DFT results

At the HSE06 on r2SCAN geometries level, ZnSe (F-43m) with Li on 6.25% of the Zn sites (1.4×10²¹ cm⁻³) (periodic array of neutral dopants, at the undoped r2SCAN lattice, no spin-orbit coupling) (remark: this method missed its lab check) shows an absorption-edge blueshift of 0.537 eV, an optical effective mass of the valence-band holes of 0.726 m0 and an unscreened plasma energy ħω_p of 1.62 eV.
According to LAK on r2SCAN geometries, CdTe (F-43m) with Br on 1.56% of the Te sites (2.3×10²⁰ cm⁻³) (periodic array of neutral dopants, at the undoped r2SCAN+rVV10 lattice, no spin-orbit coupling) (remark: the same calculation in HSE06 missed its lab check) has a Burstein–Moss shift of the undoped host at the same electron concentration in the rigid-band approximation of 0.819 eV, an electron optical mass (pristine host, rigid-band model, same carrier concentration) of 0.276 m0 and an unscreened plasmon energy of the undoped host at matched electron density in the rigid-band approximation (RBA) of 1.06 eV.
According to r2SCAN meta-GGA, GaAs (F-43m) with Hg on 3.12% of the Ga sites (6.9×10²⁰ cm⁻³) (periodic array of neutral dopants, at the undoped r2SCAN lattice, no spin-orbit coupling) (remark: the same calculation in HSE06 missed its lab check) has a ΔEBM (pristine host, rigid-band model, equal hole density) of 0.417 eV, an optical m* (undoped host, RBA, same hole density p) of 0.409 m0 and an unscreened free-carrier plasma energy from rigid emptying of the undoped host's valence bands to the same hole concentration of 1.52 eV.
According to TASK on r2SCAN geometries, rutile GeO2 (P42/mnm) with Cl on 1.04% of the O sites (7.5×10²⁰ cm⁻³) (periodic array of neutral dopants, at the undoped r2SCAN lattice, no spin-orbit coupling) (remark: the same calculation in HSE06 missed its lab check) has a Burstein–Moss shift of the undoped host at the same electron concentration in the rigid-band approximation of 0.992 eV, an electron optical mass (pristine host, rigid-band model, same carrier concentration) of 0.427 m0 and an unscreened plasmon energy of the undoped host at matched electron density in the rigid-band approximation (RBA) of 1.55 eV.
At the r2SCAN meta-GGA level, Hf-substituted InP (F-43m, 3.12% Hf occupancy on the In site, 6.1×10²⁰ cm⁻³) (periodically arranged neutral impurities, cell dimensions from r2SCAN+rVV10 for the undoped crystal, no spin-orbit interaction) (remark: the same calculation in HSE06 missed its lab check; dopant states pin the Fermi level, so the carrier count is an estimate) shows a Burstein–Moss shift of the undoped host at the same electron concentration in the rigid-band approximation of 0.554 eV, an electron optical mass (pristine host, rigid-band model, same carrier concentration) of 0.182 m0 and an unscreened plasmon energy of the undoped host at matched electron density in the rigid-band approximation (RBA) of 0.747 eV.
According to HSE06 on r2SCAN geometries, Zn2SnO4 (P4122) with F on 6.25% of the O sites (3.1×10²¹ cm⁻³) (periodic array of neutral dopants, site beside 3 Zn and 1 Sn, at the undoped r2SCAN lattice, site symmetry 1, no spin-orbit coupling) (remark: this method missed its lab check; another form is close in energy, and other methods may prefer it) has a Burstein–Moss shift of the undoped host at the same electron concentration in the rigid-band approximation of 1.940 eV, an electron optical mass (pristine host, rigid-band model, same carrier concentration) of 0.567 m0 and an unscreened plasmon energy of the undoped host at matched electron density in the rigid-band approximation (RBA) of 2.74 eV.
According to TASK on r2SCAN geometries, CdTe (F-43m) with Cl on 3.12% of the Te sites (4.5×10²⁰ cm⁻³) (periodic array of neutral dopants, at the undoped r2SCAN+rVV10 lattice, no spin-orbit coupling) (remark: the same calculation in HSE06 missed its lab check; the sampled k-points may miss some valleys) has an increase in the optical gap ΔEg,opt (undoped host, equal electron density in jellium) of 0.965 eV, a m*_opt (undoped host + jellium, same electron concentration) of 0.394 m0 and a bare plasma frequency ωp of the dopant-free host with equally many electrons in jellium of 1.26 eV.
According to LAK on r2SCAN geometries, wurtzite CdSe (P63mc) with Cl on 6.25% of the Se sites (1.1×10²¹ cm⁻³) (periodic array of neutral dopants, at the undoped r2SCAN+rVV10 lattice, no spin-orbit coupling) (remark: the same calculation in HSE06 missed its lab check) has a Burstein–Moss shift of the undoped host at the same electron concentration in the rigid-band approximation of 1.501 eV, an electron optical mass (pristine host, rigid-band model, same carrier concentration) of 0.471 m0 and an unscreened plasmon energy of the undoped host at matched electron density in the rigid-band approximation (RBA) of 1.79 eV.
At the HSE06 on r2SCAN geometries level, heavily doped Ge (Fd-3m) with Cd substituting for 1.56% of the host atoms (6.8×10²⁰ cm⁻³) (neutral dopants on a regular lattice, r2SCAN cell of the dopant-free crystal, SOC off, L valley used for the CBM) (remark: this method missed its lab check) shows a ΔEBM (pristine host, rigid-band model, equal hole density) of 0.883 eV, an optical m* (undoped host, RBA, same hole density p) of 0.318 m0 and an unscreened free-carrier plasma energy from rigid emptying of the undoped host's valence bands to the same hole concentration of 2.44 eV.
At the TASK on r2SCAN geometries level, Cd-substituted GaSb (F-43m, Ga-site dopant fraction 6.25%, dopant concentration 1.1×10²¹ cm⁻³) (periodically arranged neutral impurities, cell dimensions from r2SCAN+rVV10 for the undoped crystal, no spin-orbit interaction) (remark: the same calculation in HSE06 missed its lab check) shows a ΔEBM (pristine host, rigid-band model, equal hole density) of 0.732 eV, an optical m* (undoped host, RBA, same hole density p) of 0.334 m0 and an unscreened free-carrier plasma energy from rigid emptying of the undoped host's valence bands to the same hole concentration of 2.13 eV.
According to TASK on r2SCAN geometries, Nb:MgZnO₂ (Pmc2₁) at [Nb] = 6.6×10²⁰ cm⁻³, i.e. 3.12% of the Mg sites (ordered alloy, periodic dopants in charge state q = 0, undoped lattice parameters from r2SCAN, w/o SOC) (remark: the same calculation in HSE06 missed its lab check) has a Burstein–Moss shift of the undoped host at the same electron concentration in the rigid-band approximation of 0.695 eV, an electron optical mass (pristine host, rigid-band model, same carrier concentration) of 0.459 m0 and an unscreened plasmon energy of the undoped host at matched electron density in the rigid-band approximation (RBA) of 1.41 eV.
According to TASK on r2SCAN geometries, Ge-substituted GaSb (F-43m, 1.56% Ge occupancy on the Ga site, 2.7×10²⁰ cm⁻³) (periodically arranged neutral impurities, cell dimensions from r2SCAN+rVV10 for the undoped crystal, no spin-orbit interaction) (remark: the same calculation in HSE06 missed its lab check; the sampled k-points may miss some valleys) has an increase in the optical gap ΔEg,opt (undoped host, equal electron density in jellium) of 0.459 eV, a m*_opt (undoped host + jellium, same electron concentration) of 0.159 m0 and a bare plasma frequency ωp of the dopant-free host with equally many electrons in jellium of 1.54 eV.
According to TASK on r2SCAN geometries, orthorhombic Pmc2₁ MgZnO₂ with Cl at 2.6×10²¹ cm⁻³ on 6.25% of O sites (ordered alloy, periodic array of neutral dopants, site beside 2 Mg and 2 Zn, at the undoped r2SCAN lattice, site symmetry m, no spin-orbit coupling) (remark: the same calculation in HSE06 missed its lab check; another form is close in energy, and other methods may prefer it) has a Burstein–Moss shift of the undoped host at the same electron concentration in the rigid-band approximation of 1.508 eV, an electron optical mass (pristine host, rigid-band model, same carrier concentration) of 0.599 m0 and an unscreened plasmon energy of the undoped host at matched electron density in the rigid-band approximation (RBA) of 2.47 eV.
At the LAK on r2SCAN geometries level, zirconium-doped Zn₂SnO₄ (P₄₁₂₂) with Zr substituting on 3.12% of Zn sites (7.7×10²⁰ cm⁻³) (dopants: neutral and periodic, site neighbors: 6 O, lattice: undoped r2SCAN, site symmetry: 2, SOC: off) (remark: the same calculation in HSE06 missed its lab check; another form is close in energy, and other methods may prefer it) shows a Burstein–Moss shift of the undoped host at the same electron concentration in the rigid-band approximation of 1.357 eV, an electron optical mass (pristine host, rigid-band model, same carrier concentration) of 0.466 m0 and an unscreened plasmon energy of the undoped host at matched electron density in the rigid-band approximation (RBA) of 2.14 eV.
According to TASK on r2SCAN+rVV10 geometries, γ-InSe (R3m) doped with As on 3.12% of the Se sites (5.3×10²⁰ cm⁻³) (bulk van der Waals crystal, ordered neutral dopants on the site next to 3 In in the layer's lower half along z, lattice fixed at undoped-host r2SCAN+rVV10 values, 3m site, without spin-orbit coupling) (remark: the same calculation in HSE06 missed its lab check; another form is close in energy, and other methods may prefer it) has an absorption-edge blueshift of 0.467 eV.
According to LAK on r2SCAN geometries, InGaZnO4 (R3m) with B on 11.1% of the Zn sites (1.4×10²¹ cm⁻³) (crystal with Ga and Zn in separate layers, periodic array of neutral dopants, at the undoped r2SCAN lattice, site symmetry m, no spin-orbit coupling) (remark: the same calculation in HSE06 missed its lab check; another form is close in energy, and other methods may prefer it) has a Burstein–Moss shift of the undoped host at the same electron concentration in the rigid-band approximation of 1.323 eV, an electron optical mass (pristine host, rigid-band model, same carrier concentration) of 0.466 m0 and an unscreened plasmon energy of the undoped host at matched electron density in the rigid-band approximation (RBA) of 2.01 eV.
According to LAK on r2SCAN geometries, GaAlAs₂ (space group P-4m2) in which Be replaces 3.12% of the Al atoms (3.4×10²⁰ cm⁻³) (ordered alloy, periodic dopants in charge state q = 0, undoped lattice parameters from r2SCAN, w/o SOC) (remark: the same calculation in HSE06 missed its lab check) has an absorption-edge blueshift of 0.127 eV, an optical effective mass of the valence-band holes of 0.488 m0 and an unscreened plasma energy ħω_p of 0.983 eV.
According to TASK on r2SCAN geometries, Ge-substituted InSb (F-43m, 3.12% Ge occupancy on the Sb site, 4.5×10²⁰ cm⁻³) (periodically arranged neutral impurities, cell dimensions from r2SCAN+rVV10 for the undoped crystal, no spin-orbit interaction) (remark: the same calculation in HSE06 missed its lab check) has a ΔEBM (pristine host, rigid-band model, equal hole density) of 0.407 eV, an optical m* (undoped host, RBA, same hole density p) of 0.362 m0 and an unscreened free-carrier plasma energy from rigid emptying of the undoped host's valence bands to the same hole concentration of 1.31 eV.
According to r2SCAN meta-GGA, heavily doped InGaZnO₄ (R3m) in which 1.4×10²¹ lanthanum atoms per cm³ replace 11.1% of the zinc atoms (host crystal with unmixed Ga and Zn layers at its undoped r2SCAN lattice constants, regularly spaced neutral dopants, without spin-orbit effects) (remark: the same calculation in HSE06 missed its lab check) has a Burstein–Moss shift of the undoped host at the same electron concentration in the rigid-band approximation of 1.350 eV, an electron optical mass (pristine host, rigid-band model, same carrier concentration) of 0.467 m0 and an unscreened plasmon energy of the undoped host at matched electron density in the rigid-band approximation (RBA) of 2.01 eV.
At the TASK on r2SCAN geometries level, Zn₂SnO₄ (P₄₁₂₂) with Ga at 3.1×10²¹ cm⁻³ on 12.5% of Zn sites (dopants: neutral and periodic, site neighbors: 6 O, lattice: undoped r2SCAN, site symmetry: 2, SOC: off) (remark: the same calculation in HSE06 missed its lab check; another form is close in energy, and other methods may prefer it) shows a Burstein–Moss shift of the undoped host at the same electron concentration in the rigid-band approximation of 1.800 eV, an electron optical mass (pristine host, rigid-band model, same carrier concentration) of 0.619 m0 and an unscreened plasmon energy of the undoped host at matched electron density in the rigid-band approximation (RBA) of 2.62 eV.
At the LAK on r2SCAN geometries level, heavily cadmium-doped GaAlAs₂ (P-4m2) with 12.5% aluminum-site substitution (1.4×10²¹ cm⁻³) (ordered alloy, periodic dopants in charge state q = 0, undoped lattice parameters from r2SCAN, w/o SOC) (remark: the same calculation in HSE06 missed its lab check) shows an absorption-edge blueshift of 0.096 eV.
According to r2SCAN meta-GGA, GaAlAs₂ (space group P-4m2) in which Zn replaces 3.12% of the Al atoms (3.4×10²⁰ cm⁻³) (ordered alloy, periodic dopants in charge state q = 0, undoped lattice parameters from r2SCAN, w/o SOC) (remark: the same calculation in HSE06 missed its lab check) has an absorption-edge blueshift of 0.118 eV, an optical effective mass of the valence-band holes of 0.485 m0 and an unscreened plasma energy ħω_p of 0.986 eV.
At the HSE06 on r2SCAN geometries level, In₂O₃:Br (Ia-3, 4.17% of O sites, [Br] = 1.9×10²¹ cm⁻³) (periodically repeated neutral dopants, lattice constants fixed at the undoped r2SCAN values, no SOC) (remark: this method missed its lab check) shows a Burstein–Moss shift of the undoped host at the same electron concentration in the rigid-band approximation of 1.735 eV, an electron optical mass (pristine host, rigid-band model, same carrier concentration) of 0.440 m0 and an unscreened plasmon energy of the undoped host at matched electron density in the rigid-band approximation (RBA) of 2.45 eV.
At the LAK on r2SCAN geometries level, As-substituted CdTe (F-43m, 3.12% As occupancy on the Te site, 4.5×10²⁰ cm⁻³) (periodically arranged neutral impurities, cell dimensions from r2SCAN+rVV10 for the undoped crystal, no spin-orbit interaction) (remark: the same calculation in HSE06 missed its lab check) shows a ΔEBM (pristine host, rigid-band model, equal hole density) of 0.250 eV, an optical m* (undoped host, RBA, same hole density p) of 0.619 m0 and an unscreened free-carrier plasma energy from rigid emptying of the undoped host's valence bands to the same hole concentration of 1.00 eV.
According to r2SCAN meta-GGA, Cl_S-doped wurtzite CdS (P63mc, 1.39% of S sites, 2.8×10²⁰ cm⁻³) (periodically arranged neutral impurities, cell dimensions from r2SCAN+rVV10 for the undoped crystal, no spin-orbit interaction) (remark: the same calculation in HSE06 missed its lab check) has a Burstein–Moss shift of the undoped host at the same electron concentration in the rigid-band approximation of 0.768 eV, an electron optical mass (pristine host, rigid-band model, same carrier concentration) of 0.305 m0 and an unscreened plasmon energy of the undoped host at matched electron density in the rigid-band approximation (RBA) of 1.12 eV.
At the r2SCAN meta-GGA level, Zn2SnO4 (P4122) with Al on 3.12% of the Zn sites (7.7×10²⁰ cm⁻³) (periodic array of neutral dopants, site beside 6 O, at the undoped r2SCAN lattice, no spin-orbit coupling) (remark: the same calculation in HSE06 missed its lab check) shows a Burstein–Moss shift of the undoped host at the same electron concentration in the rigid-band approximation of 0.963 eV, an electron optical mass (pristine host, rigid-band model, same carrier concentration) of 0.399 m0 and an unscreened plasmon energy of the undoped host at matched electron density in the rigid-band approximation (RBA) of 1.63 eV.
At the r2SCAN meta-GGA level, Cl-substituted ZnTe (F-43m, Te-site dopant fraction 6.25%, dopant concentration 1.1×10²¹ cm⁻³) (periodically arranged neutral impurities, cell dimensions from r2SCAN+rVV10 for the undoped crystal, no spin-orbit interaction) (remark: the same calculation in HSE06 missed its lab check) shows a Burstein–Moss shift of the undoped host at the same electron concentration in the rigid-band approximation of 0.777 eV, an electron optical mass (pristine host, rigid-band model, same carrier concentration) of 0.283 m0 and an unscreened plasmon energy of the undoped host at matched electron density in the rigid-band approximation (RBA) of 2.33 eV.
According to TASK on r2SCAN geometries, Zn₂SnO₄ (P₄₁₂₂) with F at 1.5×10²¹ cm⁻³ on 3.12% of O sites (ordered neutral dopants, site coordinated by 3 Zn + 1 Sn, undoped-host r2SCAN lattice, point symmetry 1, no SOC) (remark: the same calculation in HSE06 missed its lab check; another form is close in energy, and other methods may prefer it) has a Burstein–Moss shift of the undoped host at the same electron concentration in the rigid-band approximation of 1.284 eV, an electron optical mass (pristine host, rigid-band model, same carrier concentration) of 0.487 m0 and an unscreened plasmon energy of the undoped host at matched electron density in the rigid-band approximation (RBA) of 2.09 eV.
According to r2SCAN meta-GGA, orthorhombic Pmc2₁ MgZnO₂ with Al at 1.3×10²¹ cm⁻³ on 6.25% of Mg sites (ordered alloy, periodic dopants in charge state q = 0, undoped lattice parameters from r2SCAN, w/o SOC) (remark: the same calculation in HSE06 missed its lab check) has a Burstein–Moss shift of the undoped host at the same electron concentration in the rigid-band approximation of 1.109 eV, an electron optical mass (pristine host, rigid-band model, same carrier concentration) of 0.506 m0 and an unscreened plasmon energy of the undoped host at matched electron density in the rigid-band approximation (RBA) of 1.90 eV.
At the LAK on r2SCAN geometries level, Be-substituted InSb (F-43m, 3.12% Be occupancy on the In site, 4.5×10²⁰ cm⁻³) (periodically arranged neutral impurities, cell dimensions from r2SCAN+rVV10 for the undoped crystal, no spin-orbit interaction) (remark: the same calculation in HSE06 missed its lab check) shows an absorption-edge blueshift of 0.408 eV, an optical effective mass of the valence-band holes of 0.388 m0 and an unscreened plasma energy ħω_p of 1.27 eV.